Crystal & Symmetry & Method & Calculated density [g/cm3] & Energy relative to the most stable decomposition products [meV atom⁻¹] & Cohesive energy of the solid [eV atom⁻¹] \\
\hline
ZnVS$_3$ & #20 & r2SCAN+rVV10 & 3.46 & 376 & 3.82 \\